First-principles data

AgTe$_2$I [#14] by HSE06 hybrid DFT => theoretical energy gap 1.7 eV
WAs$_2$Te$_2$ [#156] by HSE06 hybrid DFT => theoretical energy gap 1.1 eV
CoO(OH) [#36] by HSE06+D3 => theoretical energy gap 3.4 eV
NaLaTi$_2$O$_6$ [#155] by HSE06 hybrid DFT => theoretical energy gap 3.6 eV
Al$_2$Se$_3$ [#36] by HSEsol => theoretical energy gap 3.4 eV; vs experimental value: Al2Se3 (defect wurtzite, P63mc): band gap = 3.1 eV (300 K)
LiGaSe$_2$ [#26] by rev-vdW-DF2 => theoretical energy gap 1.3 eV; vs experimental value: LiGaSe2 (Pna21): band gap = 3.34 eV (single crystal, 298 K)
Ir$_5$Sb$_3$Te$_5$Se$_2$ [#8] by HSE06 hybrid DFT => theoretical energy gap 0.2 eV
LaRh3Ir2 [P6/mmm], no spin by r2SCAN meta-GGA => theoretical energy gap 0.0 eV
Sc(OH)$_2$Br [#12] by r2SCAN+rVV10 => theoretical energy gap 4.5 eV
BiHf$_2$TaO$_8$ [#3] by HSE06 hybrid DFT => theoretical energy gap 4.6 eV
ordered Cs$_{0.5}$Na$_{0.5}$Te [#140] by HSE06 hybrid DFT => theoretical energy gap 1.4 eV
Ga2S3 [R3m] by HSE06 hybrid DFT => theoretical energy gap 2.6 eV; vs experimental value: Ga2S3 (Cc): band gap = 3.2 eV
Li$_2$PtH$_2$ [#139] by r2SCAN meta-GGA => theoretical energy gap 0.0 eV
CsAl(SO4)2 [P-3m1] by HSE06 hybrid DFT => theoretical energy gap 7.6 eV
LuOF [F-43m] by HSE06 hybrid DFT => theoretical energy gap 7.1 eV
Re$_3$Se$_4$Br [#2], start: r²SCAN by GW (G₀W₀@r2SCAN) => theoretical energy gap 1.8 eV
NaErO$_2$ [#15] by HSE06 hybrid DFT (remark: 4f levels left out) => theoretical energy gap 6.0 eV
CaTiO$_2$(OH)$_2$ [#43] by r2SCAN+rVV10 => theoretical energy gap 3.2 eV
Cs$_2$HgNi$_2$S$_4$ [#69] by HSE06 hybrid DFT => theoretical energy gap 1.8 eV
BaSrHf2O6 [Imm2] by HSE06 hybrid DFT => theoretical energy gap 5.5 eV
NiFeO(PO$_4$) [#62] by r2SCAN+U => theoretical energy gap 2.5 eV
RbAcW$_2$O$_8$ [#82] by HSE06 hybrid DFT => theoretical energy gap 5.8 eV
ErRhSn [#189] by GGA-PBE (remark: 4f levels left out) => theoretical energy gap 0.0 eV
CdAlSiN$_3$ [#9] by HSEsol => theoretical energy gap 3.3 eV